B2 ruthenium monosilicide, +2% (001) biaxial strain, out-of-plane dimension fixed / PET-OMat-S (machine-learned potential) / energy relative to the unstrained structure 18.50 meV/atom / average in-plane stress (tensile positive) 11.20 GPa
Sc₂YN₃ [C2/m, #12], +3% (100) biaxial strain, out-of-plane dimension fixed / DFT-PBE / energy relative to the unstrained structure 29.40 meV/atom / average in-plane stress (tensile positive) 12.11 GPa
Sn₃GeSi₂N₈ [Pm, #6], under uniaxial strain of -0.75% in the [010] direction / PET-OMat-S (machine-learned potential) / energy relative to the unstrained structure 0.653 meV/atom / applied uniaxial stress (σ > 0 for tension) -2.122 GPa
Ga₆PAs₂Sb₃ [Pm, #6], under uniaxial strain of +1.5% in the [001] direction / DFT-PBE / energy relative to the unstrained structure 1.500 meV/atom / applied uniaxial stress (σ > 0 for tension) 1.306 GPa
Zr10Al3Sb3 [P-62m], -1.2% biaxial strain in the (0001) plane / SevenNet-l3i5 (machine-learned potential) / energy relative to the unstrained structure 3.418 meV/atom / average in-plane stress (tensile positive) -2.135 GPa
manganese(II) telluride (MnTe) [Cmcm, #63], under uniaxial strain of -1.2% in the [010] direction / MACE-MPA-0 (machine-learned potential) (remark: doubtful: it relaxed to a cell whose proportions differ from the given one's by over 8%) / energy relative to the unstrained structure 0.488 meV/atom / applied uniaxial stress (σ > 0 for tension) -0.546 GPa
ReMgSrBaO₆ [F4̄3m, #216], under uniaxial strain of -1.5% in the [001] direction / PET-OMat-S (machine-learned potential) / energy relative to the unstrained structure 1.363 meV/atom / applied uniaxial stress (σ > 0 for tension) -2.280 GPa
CoRh [P6̄m2, #187], (0001) in-plane biaxial strain of +3% / PET-OMat-S (machine-learned potential) / energy relative to the unstrained structure 23.02 meV/atom / average in-plane stress (tensile positive) 9.163 GPa
LaScAl2O6 [P-3m1], +1% biaxial strain in the (10-10) plane, other dimensions held / PET-OMat-S (machine-learned potential) / energy relative to the unstrained structure 2.824 meV/atom / average in-plane stress (tensile positive) 3.634 GPa
orthorhombic potassium niobium oxide, (100) in-plane biaxial strain of -0.75% / DFT-PBEsol / energy relative to the unstrained structure 1.485 meV/atom / average in-plane stress (tensile positive) -1.987 GPa
zinc metasilicate (ZnSiO₃) [Ibam, #72], (001) in-plane biaxial strain of -1.5% / PET-OMAD-S (machine-learned potential) / energy relative to the unstrained structure 0.729 meV/atom / average in-plane stress (tensile positive) -0.368 GPa
CuYOS [Pmm2, #25], (001) in-plane biaxial strain of +1.6% / DFT-PBEsol / energy relative to the unstrained structure 4.703 meV/atom
CaCdF4 [R-3m], +2.25% biaxial strain in the (10-10) plane, other dimensions held / DFT-PBE / energy relative to the unstrained structure 6.666 meV/atom / average in-plane stress (tensile positive) 3.843 GPa
BST 50/50 (BaSrTi₂O₆) [I4mm, #107], under uniaxial strain of -1% in the [100] direction / PET-OMAD-S+D3(BJ) (machine-learned potential) / energy relative to the unstrained structure 1.083 meV/atom / applied uniaxial stress (σ > 0 for tension) -2.887 GPa
AlB5N6 [P-62m], -3% uniaxial strain along [1-100] / GFN1-xTB (tight binding) / energy relative to the unstrained structure 16.43 meV/atom / applied uniaxial stress (σ > 0 for tension) -17.26 GPa
TiHfNi₂O₆ [R3, #146], (0001) in-plane biaxial strain of +1.6% / PET-OMat-S (machine-learned potential) / energy relative to the unstrained structure 6.414 meV/atom / average in-plane stress (tensile positive) 5.891 GPa
Mo₄SSe₇ [P3m1, #156], (0001) in-plane biaxial strain of +0.5% / PET-OMat-S+D3(BJ) (machine-learned potential) / energy relative to the unstrained structure 0.683 meV/atom / average in-plane stress (tensile positive) 1.090 GPa
Ir₂LaSi₂ [P4/nmm, #129], under uniaxial strain of -1% in the [001] direction / DFT-PBE / energy relative to the unstrained structure 1.066 meV/atom / applied uniaxial stress (σ > 0 for tension) -1.774 GPa
GaLiAsCl [I2₁2₁2₁, #24], (010) in-plane biaxial strain of -2% / DFT-PBEsol / energy relative to the unstrained structure 2.711 meV/atom / average in-plane stress (tensile positive) -0.959 GPa
In₂NP [P3m1, #156], shear strain of +1.5% between the [11̄00] and [0001] directions / PET-MAD-S 1.6 (machine-learned potential) / energy relative to the unstrained structure 0.332 meV/atom / tangential stress 0.366 GPa
silicon dioxide (SiO₂) [P6₂22, #180], under uniaxial strain of -3.6% in the [11̄00] direction / DFT-PBEsol / energy relative to the unstrained structure 6.952 meV/atom / applied uniaxial stress (σ > 0 for tension) -4.130 GPa
1T-tin(IV) selenide, under uniaxial strain of +2.25% in the [112̄0] direction / DFT (LDA) / energy relative to the unstrained structure 3.243 meV/atom / applied uniaxial stress (σ > 0 for tension) 1.875 GPa
wurtzite beryllia, (0001) in-plane biaxial strain of -0.5% / MACE-MPA-0 (machine-learned potential) / energy relative to the unstrained structure 0.520 meV/atom / average in-plane stress (tensile positive) -2.404 GPa
Cd₄SSeTe₂ [P3m1, #156], under uniaxial strain of -2% in the [0001] direction / Stillinger-Weber (force field) / energy relative to the unstrained structure 2.838 meV/atom / applied uniaxial stress (σ > 0 for tension) -1.504 GPa
Zn₄MgO₅ [C2/m, #12], under uniaxial strain of +1.5% in the [001] direction / PET-OMAD-S (machine-learned potential) / energy relative to the unstrained structure 1.637 meV/atom / applied uniaxial stress (σ > 0 for tension) 3.649 GPa
Sn₃Sr₂BaO₉ [P4/mmm, #123], under uniaxial strain of +1.6% in the [110] direction / PET-OMAD-S (machine-learned potential) / energy relative to the unstrained structure 2.369 meV/atom / applied uniaxial stress (σ > 0 for tension) 3.485 GPa
HfTi3N4 [Cmmm], -1% biaxial strain in the (001) plane / GFN1-xTB (tight binding) / energy relative to the unstrained structure 2.059 meV/atom / average in-plane stress (tensile positive) -4.098 GPa
Sn₂GeSiO₈ [Cmmm, #65], -1.5% (010) biaxial strain, out-of-plane dimension fixed / MACE-MPA-0 (machine-learned potential) / energy relative to the unstrained structure 9.889 meV/atom / average in-plane stress (tensile positive) -10.31 GPa
MoWTe₄ [P6̄m2, #187], (0001) in-plane biaxial strain of -3% / DFT (LDA) / energy relative to the unstrained structure 26.11 meV/atom / average in-plane stress (tensile positive) -6.084 GPa
WCrN₂ [Pmm2, #25], shear strain of +3% between the [010] and [001] directions / PET-OMAD-S (machine-learned potential) / energy relative to the unstrained structure 3.991 meV/atom / tangential stress 5.003 GPa
SiC₃ [P4̄m2, #115], (001) in-plane biaxial strain of +3% / DFT-PBEsol / energy relative to the unstrained structure 25.28 meV/atom / average in-plane stress (tensile positive) 16.61 GPa
Bi2SeTe2, sheet, -2% uniaxial strain in its plane, at right angles to a shortest lattice vector / DFT-PBE / energy relative to the unstrained structure 2.171 meV/atom / σ2D (uniaxial, tensile positive) -1.050 N/m